Calculated properties

When orthorhombic Sc₂H₃P₃O₉ [No. 62] is calculated with DFT-r2SCAN, the density is 2.75 g/cm³, the energy above competing phases is 79 meV/atom and the cohesive energy is 5.34 eV/atom.
When monoclinic ZnNa₃F₆ [No. 14] is calculated with r²SCAN+rVV10, the density is 3.44 g/cm³, the energy above competing phases is -1 meV/atom and the cohesive energy is 3.65 eV/atom.
We ran DFT-PBEsol on tetragonal HgPm₄Se₃ [No. 139] and found that its density is 8.12 g/cm³, its energy above competing phases is 5 meV/atom and its states at Fermi level is 0.35 per eV per atom.
When tetragonal CoFe₂Si [No. 129] is calculated with DFT-r2SCAN, the density is 7.58 g/cm³, the energy above competing phases is 2 meV/atom, the cohesive energy is 5.00 eV/atom and the states at Fermi level is 0.55 per eV per atom.
We ran DFT-r2SCAN on monoclinic NbZrO₄ [No. 12] and found that its density is 4.90 g/cm³, its energy above competing phases is 110 meV/atom and its cohesive energy is 7.07 eV/atom.
We ran HSEsol on Zn8Ge8Sb15As [C2] and found that its density is 5.71 g/cm³ and its energy above competing phases is 23 meV/atom.
We ran DFT-r2SCAN on cubic Ag₃₂N [No. 221] (spin polarisation off) and found that its density is 10.20 g/cm³, its cohesive energy is 2.83 eV/atom and its states at Fermi level is 0.288 per eV per atom.
When monoclinic Sn₂Te₅ [No. 12] is calculated with rev-vdW-DF2, the density is 6.01 g/cm³, the energy above competing phases is 85 meV/atom and the states at Fermi level is 0.03 per eV per atom.
We ran r²SCAN+rVV10 on NbTeSe [R3m] and found that its density is 6.65 g/cm³, its energy above competing phases is 15 meV/atom, its cohesive energy is 4.73 eV/atom and its states at Fermi level is 0.40 per eV per atom.
When monoclinic IrSn₇Zn₈Cu₈Ag₈Se₃₂ [No. 5] is calculated with r²SCAN+rVV10, the density is 5.89 g/cm³, the energy above competing phases is 57 meV/atom, the cohesive energy is 3.36 eV/atom and the states at Fermi level is 0.04 per eV per atom.
We ran r²SCAN+rVV10 on tetragonal Co₂CaP₂ [No. 139] (spin polarisation off) and found that its density is 5.38 g/cm³, its cohesive energy is 4.69 eV/atom and its states at Fermi level is 0.856 per eV per atom.
We ran DFT-r2SCAN on orthorhombic CuNa₃Cl₄ [No. 31] and found that its density is 2.16 g/cm³, its energy above competing phases is 100 meV/atom and its cohesive energy is 3.16 eV/atom.